| Compound | Symmetry | Case | Method | Remark | Result | expt. |
|---|---|---|---|---|---|---|
| Ba2SiN2Cl2 | C2/m | - | DFT-PBE | - | bulk modulus B0 32 GPa | - |
| YGaN2 (yttrium gallium nitride) | P3m1 | - | DFT-r2SCAN | - | hole effective mass (harmonic mean over directions) 3.760 m₀ | - |
| ReTe2 | Pa-3 | - | LDA (VWN) | doubtful: it includes the strain energy of another functional's geometry | E − E_2H 1.79 meV/atom | - |
| sinoite (Si2N2O) | - | +2% strain applied along the [100] axis | PBE0@PBE | - | theoretical minimum vertical band gap 7.161 eV | - |
| InSn intermetallic | C2/m | - | DFT-PBEsol | - | unit cell dimension a 5.785 Å; lattice parameter b 3.314 Å; lattice constant c 5.761 Å; ρ_calc 7.501 g/cm³; average nearest-neighbor distance ⟨dNN⟩ 3.287 Å; ∠(a, c) of the conventional cell 110.6 ° | - |
| cubic V3Si | - | at 4 GPa | DFT-PBEsol | without LO-TO splitting | highest optical phonon frequency at Γ 365 1/cm | - |
| LaFeO3 (lanthanum iron oxide) | Pm-3m | - | DFT-PBE | - | net magnetic moment μ 0.60 Bohr magnetons per atom | LaFeO3 (orthorhombic perovskite, Pnma): saturation moment per atom = 0.0088 μB (single crystal, in a saturating field, weak ferromagnetic moment of canted antiferromagnet) |
| ordered Ga0.2Al0.8P0.8As0.2 | R3m | at 8 GPa | DFT-r2SCAN | - | relative volume change -7.545 % | - |
| Hf2AgCd intermetallic | P4mm | - | DFT-PBE | - | minimum optical phonon frequency ω_min at the Γ point (imaginary modes negative) 81.22 1/cm | - |
| CdMnS2 | R3m | - | DFT-PBEsol | not the ground state | V/N 22.9 Å3/atom | - |
| ordered WSe1.5Te0.5 | P-3m1 | 20% unlike-species pairs, P-3m1 ordering | optB86b-vdW | doubtful: it includes the strain energy of another functional's geometry | formation enthalpy -0.40 eV per atom | - |
| beta-InSe | P63/mmc | at 1 GPa | MACE-MPA-0+D3(BJ) (machine-learned potential) | - | V/N 29.4 Å3/atom | - |